Calculated properties

According to r²SCAN, an As dangling bond (backed by one Al, one Ga and one In) with S in place of the As near the interface of Al2O3 on As-terminated In0.5Ga0.5As(001) (1.1 Å into the In0.5Ga0.5As from interface 1, the upper As-terminated (001) face of In0.5Ga0.5As against Al2O3) (remark: one site in one model; shallow levels aren't counted) has a stable charge from the valence band maximum to the conduction band minimum of In0.5Ga0.5As of 0.00 e.